First-principles data

compound & symmetry & case & theory & result \\
\hline
CuHgGe2P3As & P1 & - & PET-OMat-S (machine-learned potential) & lowest optical phonon at the zone centre (negative if imaginary) 54.02 cm⁻¹ \\
W$_{2}$Zr$_{3}$C$_{5}$ & R$\bar{3}$m, rhombohedral & - & PET-OMat-S (machine-learned potential) & lowest optical phonon at the zone centre (negative if imaginary) 76.67 cm⁻¹ \\
FePt$_{2}$Ni & I4/mmm, tetragonal & - & PET-OMat-S (machine-learned potential) & lowest optical phonon at the zone centre (negative if imaginary) 111.7 cm⁻¹ \\
BaSr2Zn4 & Immm & - & PET-OMat-S (machine-learned potential) & lowest optical phonon at the zone centre (negative if imaginary) 55.60 cm⁻¹ \\
TaRh & P4/mmm, tetragonal & - & PBEsol & lowest optical phonon at the zone centre (negative if imaginary) 139.9 cm⁻¹ \\
Re$_{3}$Si & Fm$\bar{3}$m, cubic & - & SevenNet-l3i5 (machine-learned potential) & lowest optical phonon at the zone centre (negative if imaginary) 73.81 cm⁻¹ \\
CeRhCoSnSi & Imm2, orthorhombic & - & SevenNet-0 (machine-learned potential) & lowest optical phonon at the zone centre (negative if imaginary) 73.06 cm⁻¹ \\
Bi$_{2}$O$_{2}$ClBr & - & sheet, +2% equibiaxial in-plane strain & PBEsol & lowest optical phonon at the zone centre (negative if imaginary) 52.55 cm⁻¹ \\
SrAlGeH & P3m1, trigonal & (10$\bar{1}$0) plane strained biaxially by +2%, remaining dimensions unchanged & SevenNet-0 (machine-learned potential) & lowest optical phonon at the zone centre (negative if imaginary) 75.68 cm⁻¹ \\
Y$_{2}$Cu$_{2}$Al & Cmmm, orthorhombic & - & SevenNet-0 (machine-learned potential) & lowest optical phonon at the zone centre (negative if imaginary) 85.91 cm⁻¹ \\
HfMnRhNi & F-43m & - & PBEsol & lowest optical phonon at the zone centre (negative if imaginary) 132.0 cm⁻¹ \\
lanthanum lutetium oxide & R$\bar{3}$c, rhombohedral & - & PBEsol & lowest optical phonon at the zone centre (negative if imaginary) -118.4 cm⁻¹; mean electronic relative permittivity 4.793; long-wavelength refractive index (mean over directions) 2.189; birefringence (extraordinary less ordinary index) -0.135 \\